Task: estimate the r2SCAN + T-matrix and Boltzmann transport result for a substitutional tin impurity at the arsenic site in GaAs (charge -1, no free-carrier scattering, 1e20 defects/cm³) (remark: this method missed its lab check on dopants that give free carriers; the defect's scattering is probably a little low).
Answer: thermal conductivity (lattice part, 200 K) 45.8 W/(m K), thermal conductivity (lattice part, 400 K) 23.8 W/(m K) and thermal conductivity (lattice part, 600 K) 15.9 W/(m K)

Task: estimate the RPBE//r2SCAN+rVV10 result for the reaction H2 → H* + H* on clean C54-TiSi2(001) surface (1.57 nm² cell) (remark: not checked against measurements; the slab has a lower form).
Answer: reaction energy with the products still adsorbed, referenced to the separated reactants -0.18 eV

Task: estimate the r²SCAN result for HfPdSi [Pnma] (r2SCAN structure, axes b < a < c) (remark: its Fermi surface is small, so slight doping could change this greatly).
Answer: areal ballistic conductance for transport normal to the (001) plane 0.0374 ×10¹⁵ S/m², areal ballistic conductance for transport normal to the (100) plane 0.0416 ×10¹⁵ S/m², areal ballistic conductance for transport normal to the (010) plane 0.0537 ×10¹⁵ S/m², areal ballistic conductance for transport normal to the (110) plane 0.0522 ×10¹⁵ S/m², areal ballistic conductance for transport normal to the (101) plane 0.0393 ×10¹⁵ S/m² and areal ballistic conductance for transport normal to the (011) plane 0.0509 ×10¹⁵ S/m²

Q: What does HSE06 ΔSCF on r2SCAN+rVV10 geometries give for a surface Hf atom (bonded to 6 O, and to O of the adsorbate; 1.6 Å below the adsorbate-free surface's top heavy atom; one of 2 alike) beside the adsorbed product of the step O-H* + Ti(OiPr)4 → O-Ti(OiPr)3* + iPrOH on hydroxylated monoclinic HfO2(-111), with 2.3 terminal OH and 2.3 bridging OH per nm² (coverage 0.76 per nm²) (remark: its lab check passed, but had no case like this; the product may have lower forms; less sure for a transition metal in a compound)?
A: The Hf 4f7/2 CLS relative to the substrate component is 0.13 eV.

Q: What does r²SCAN give for interstitial O in amorphous In-Ga oxide (In:Ga = 1:2) (charge 0, as a peroxide ion, with O bonded to Ga at 1.95 Å, In at 2.36 Å, and O bonded to Ga at 1.91 Å, In at 2.17 Å) (remark: a learned potential made the glass)?
A: The length of the O-O bond is 1.519 angstrom, the maximum harmonic wavenumber ν̃_max of the defect atoms, host held fixed is 852 cm⁻¹ and the average Bader charge of those O atoms is -0.71 e.

Q: What does harmonic transition-state theory on RPBE//rev-vdW-DF2 give for Me-amd ligand loss from NiO(Me-amd)* to give NiO* and Me-amd* on the (111) surface of nickel (Me-amd: N,N'-dimethylacetamidinate)?
A: The lg(k_fwd/s⁻¹) at 200 °C is 6.9, the lg(k_fwd/s⁻¹) at 300 °C is 8.1, the lg(k_fwd/s⁻¹) at 400 °C is 8.9 and the log10 of the reverse reaction rate per site in s⁻¹ at unit coverages and 300 °C is 10.1.

Task: estimate the HSE06-D3//r2SCAN+rVV10 result for AlCl3 on H-terminated 4H-SiC(0001), all top-layer Si dangling bonds capped by H (coverage 1.02 per nm², intact) (remark: not checked against measurements; counts from the monomer, though the vapour can be largely dimers).
Answer: electronic adsorption energy ΔE_ads, exothermic negative -0.68 eV

Q: What does ωB97M-V//ωB97X-D3(BJ) give for the gas-phase dissociation Mo(NMe2)2⁻ → Mo(NMe2)⁻ + NMe2 (remark: not checked against measurements)?
A: The energy of dissociation at 0 K is 3.05 eV.

Q: What does r2SCAN+rVV10 give for the WSi2(001)/Pca2_1-HfO2(001)/WSi2(001) junction in short circuit with Si termination of both electrodes (8 cation planes thick, tetragonal WSi2 strained to fit the film, abrupt single-domain model, polarization counted from cubic fluorite, planes counted from the interface that the polarization points away from) (remark: not checked against measurements)?
A: The average Bader charge of the cations in cation plane 7 is 2.65 e and the average Bader charge of the cations in cation plane 8 is 2.41 e.

Q: What does r2SCAN+rVV10 give for a surface Cu atom (bonded to 9 Cu, and to B and Br of the adsorbate; 0.1 Å above the adsorbate-free surface's top heavy atom; one of 3 alike) beside intact adsorbed BBr3 on uncovered (111) face of copper (coverage 1.14 per nm²) (remark: at best metastable, as a reacted form is lower)?
A: The shortest Cu–Cu bond is 2.50 angstrom, the length of the longest copper–copper bond is 2.56 angstrom, the interatomic distance of the Cu-B bond (substrate to adsorbate) is 2.24 angstrom and the interatomic distance of the Cu-Br bond (substrate to adsorbate) is 2.55 angstrom.

Q: What does optB88-vdW//rev-vdW-DF2 give for the elementary step RuF* + H* → Ru* + HF* on RuAl(100) with Al termination (remark: this method puts whole depositions too far uphill)?
A: The ΔE_rxn (species adsorbed separately) is 1.26 eV.

Task: estimate the HSE06 on r2SCAN geometries result for an O atom (bonded to 2 Ga and 1 Zn; 3.37 Å from the defect) at interstitial H (charge -1; as a hydroxyl; nearest metals Zn at 2.5 Å, In at 2.6 Å, Zn at 2.6 Å, Zn at 2.9 Å and Zn at 3.0 Å) in non-crystalline In–Ga–Zn oxide with [In]:[Ga]:[Zn] = 1:1:2 (remark: such values missed their lab check; a learned potential made the glass; it may ionize in a larger cell; metals trap two of the electrons, and in HSE06 such forms are almost never as stable as charge +1; includes a lasting rearrangement of the glass).
Answer: ¹⁷O quadrupole coupling constant (C_Q) 5.16 MHz

Q: What does transition-state theory with Eckart tunneling on PW6B95-D3(BJ)//ωB97X-D3(BJ) give for the gas-phase reaction SiH2Cl2 + (CH3)2NNH2 → SiHCl2NHN(CH3)2 + H2 (remark: the same calculation in ωB97M-V missed its lab check on rates)?
A: The log10 k at 100 °C (high-pressure limit, k in cm³ molecule⁻¹ s⁻¹) is -34.0, the log10 k at 200 °C (high-pressure limit, k in cm³ molecule⁻¹ s⁻¹) is -30.3, the log10 k at 300 °C (high-pressure limit, k in cm³ molecule⁻¹ s⁻¹) is -27.7 and the log10 k at 400 °C (high-pressure limit, k in cm³ molecule⁻¹ s⁻¹) is -25.8.

Task: estimate the r2SCAN with HSE06 band edges + a hydrogenic model with r2SCAN's band mass result for a substitutional indium impurity at the zinc site in ZnO (in the growth that favours it most, with chemical potentials relative to the elements of -0.02 eV for In and -0.21 eV for Zn) (remark: not checked against measurements).
Answer: formation energy in the 0 charge state with the Fermi level at the valence band maximum 0.51 eV

Task: estimate the r²SCAN result for WSi2 [I4/mmm] (remark: not checked against measurements).
Answer: bulk Sharvin conductance per unit area in the [001] direction at room temperature 0.135 ×10¹⁵ S/m²

Task: estimate the B2GP-PLYP-D3(BJ)//ωB97X-D3(BJ) result for the reaction ReBr5(g) → ReBr4(g) + Br(g) (remark: not checked against measurements).
Answer: bond dissociation energy (BDE) at 0 K 2.31 eV

Q: What does PBE0-D3(BJ)//ωB97X-D3(BJ) give for the gas-phase ion-pair formation e⁻ + MoCl2(PMe3) → MoCl2⁻ + PMe3⁺ + e⁻ (remark: not checked against measurements)?
A: The reaction threshold energy from thermochemistry at 0 K is 7.10 eV.

Q: What does ωB97M-V//ωB97X-D3(BJ) give for the gas-phase dissociation TaCl5(PMe3)⁻ → TaCl5⁻ + PMe3 (remark: not checked against measurements; far from the other functionals)?
A: The energy of dissociation at 0 K is 1.06 eV.

Task: estimate the optB88-vdW on rev-vdW-DF2 geometries result for an ordered monolayer of the alcohol C8H18O (R-OH → RO* + ½ H2, R = octyl) on clean W(110) single-crystal surface (4.72 molecules per nm², 1 per cell) (remark: not checked against measurements; noisy by about 0.05 eV).
Answer: bare-surface work function Φ_0 5.07 eV

Q: What does r2SCAN+rVV10 give for the removal of one surface atom as H2O(g) on initially bare α-MoO3(010) slab carrying 3.1 adsorbed HF per nm² (1.29 nm² cell) (remark: not checked against measurements; an upper bound; the slab may be too thin)?
A: The energy required for removal at the least strongly held site found, any ligands being taken from the surface is 1.02 eV.

Task: estimate the RPBE//rev-vdW-DF2 result for adsorbed CH3I on Ru(0001) (remark: the same calculation in rev-vdW-DF2 missed its lab check on binding energies).
Answer: ΔG of adsorption at 200 °C and a pressure of 10 Pa, harmonic adsorbate model 0.66 eV, ΔG of adsorption at 300 °C and a pressure of 10 Pa, harmonic adsorbate model 0.88 eV and ΔG of adsorption at 400 °C and a pressure of 10 Pa, harmonic adsorbate model 1.10 eV

Q: What does r2SCAN+rVV10 give for the reaction La-O + H2O → La-OH + H-O of one molecule with one La-O bond in La2Si2O7 (amorphous) (at one 2.43 Å bond picked as typical, with the attacked La bonded to 8 O, and the leaving O to 1 Si and 2 La at angles of 108° and 157° to the bond, at the transition state) (remark: a learned potential made the glass; other bonds change too)?
A: The Bader charge on La at the site of attack is 2.22 e, the net Bader charge on the departing O is -1.52 e, the Bader charge on the O atom of the molecule is -1.31 e and the AIM charge on the hydrogen atom being transferred is 0.64 e.

Task: estimate the HSE06 on r2SCAN+rVV10 geometries result for a 5-layer stack of BN in Ab Ba Cb Bc Cb stacking (sites lettered from the bottom, anions in capitals) (remark: not checked against measurements).
Answer: calculated E_gap 5.53 eV

Task: estimate the r2SCAN+rVV10 result for a single layer of SnS-type SnTe (at +4% biaxial strain, in a form with no polar shift, on the polar form's lattice) (remark: not checked against measurements).
Answer: energy measured from that of the polar phase 95.93 meV per 4-atom cell